DFT results

Within r2SCAN+rVV10, Bi₂In₇Se₁₂ in R3̄m is found to have a K_0 of 25 GPa.
Within DFT (r2SCAN), Ti₃NbO₆ in R3 is found to have a K_0 of 225 GPa.
Within DFT (r2SCAN), Cs₂Sc₆Se₉ in P3̄1m is found to have a K_0 of 43 GPa.
Within r2SCAN+rVV10, CsNb₁₆Si₄Te₁₆ in C2/m is found to have a K_0 of 32 GPa.
Within DFT (r2SCAN), TaIr₄Ge in C222 is found to have a K_0 of 292 GPa.
ThTe₄ in P4/nbm was studied in r2SCAN+rVV10, where its K_0 equals 30 GPa.
Within r2SCAN+rVV10, PbYIO₆ in P3̄1c is found to have a K_0 of 90 GPa.
AgAsS₂ in P1̄ was studied in r2SCAN+rVV10, where its K_0 equals 33 GPa.
PdPS in Pbcn was studied in DFT (r2SCAN), where its K_0 equals 54 GPa.
Within r2SCAN+rVV10, ZrSnO₃ in R3̄ is found to have a K_0 of 40 GPa.
Within DFT (r2SCAN), SrCa₂(O₂)₃ in C2/c is found to have a K_0 of 89 GPa.
1T-HfS₂ was studied in r2SCAN+D4, where its K_0 equals 34 GPa. As measured, it has a bulk modulus of 31.9 GPa.
ZnHfN2 in P63mc was studied in DFT (r2SCAN), where its K_0 equals 200 GPa.
Rb₄Mo₁₄N₂₁ in P6̄ was studied in DFT (r2SCAN), where its K_0 equals 152 GPa.
Within r2SCAN+rVV10, HgZn₂Te₃ in Cc is found to have a K_0 of 49 GPa.
Ni₃Pt₆InSn₂Sb₆ in Cmcm was studied in DFT (r2SCAN), where its K_0 equals 136 GPa.